Simulation summary

Within r²SCAN, Cu at the symmetric Σ9 (221)[1-10] tilt GB in Ir (fcc) (substitutional solute on the Ir site, 2.25 atoms nm⁻²) is found to have a smallest distance between an copper atom and any iridium atom of 2.53 Å, a net atomic charge of the Cu solute from Bader analysis of 0.38 e and an additional expansion perpendicular to the boundary plane vs. the clean boundary of -0.03 Å.
Interstitial K in Bi3SbTe6 in R-3m (an ordered alloy) was studied in DD-RSH-CAM (remark: a lower state may be missing; this method missed its lab check), where its highest thermodynamically stable charge state equals 1 e and its lower end of the stable charge-state range equals 0.00 e.